First-principles data

| compound | symmetry | case | theory | remark | result |
|---|---|---|---|---|---|
| InRhBr6 | C2, no. 5 | - | sX-LDA | - | average electron effective mass 1.80 mₑ |
| TiIrCoAl | P4mm, no. 99 | Ni replacing Ir, 1 in 8 | vdW-DF2 | - | electronic DOS in a window of about ±0.4 eV centered on the Fermi energy 0.746 states/eV per atom |
| FePt4Pd | P4/mmm | (110) surface, 5.8 Å film | PBEsol | - | specific surface energy 2.30 J/m2 |
| KPdH | Cmcm | (100) surface, 10.9 Å film | vdW-DF2 | - | calculated minimum direct band gap 0.543 eV |
| rock-salt MgSe | Fm-3m | - | MS1 | - | median of the energy distribution of optical transitions 6.316 eV |
| Ta5W3 | R32, no. 155 | - | MS-B86bl | - | cell volume per atom 17.3 Å3/atom |
| ordered Cd0.75Zn0.25Se0.75Te0.25 | Pmm2, no. 25 | neutral Se-site vacancy (site 1 of 3), 32-atom cell, from the pure elements | MACE-MPA-0 (machine-learned potential) | - | defect formation enthalpy ΔH_f 2.78 eV |
| Hf2WTiC4 | R3m | (11-20) surface, 6.3 Å film | LDA | doubtful: it includes the strain energy of another functional's geometry | specific surface energy 3.71 J/m2 |
| Rb6HgS4 | P63mc | N substituting for S (8-fold site), 1 in 16 | HSE06 | - | calculated maximum bandgap in the neighbourhood of the Fermi energy 1.960 eV; calculated highest occupied to lowest unoccupied eigenvalue gap 1.960 eV; net spin magnetization integrated over the cell 1 μ_B; maximum site-projected spin moment 0.810 μ_B |
| NiO2 | - | F replacing O in a sheet, 1 in 24 | r2SCAN | doubtful | ionization potential (IP) 7.51 eV |
| (001) FeRhS4 surface | P2_1/c, no. 14 | 11.0 Å film | r2SCAN | - | specific surface energy 0.51 J/m2 |
| (101) Ti5GaSb2 surface | I4/mcm, no. 140 | 6.9 Å film | HSE06 | - | calculated band gap 0.00 eV |